DFT results

BaSc2Hf4Se12 (P-31m)
functional: HSE06 hybrid DFT
theoretical smallest valence-to-conduction band separation at the same k-point: 2.47 eV
theoretical band gap with SOC: 1.44 eV

ZnBeGe₂N₄ (No. 82)
functional: HSE06 hybrid DFT
theoretical smallest valence-to-conduction band separation at the same k-point: 3.83 eV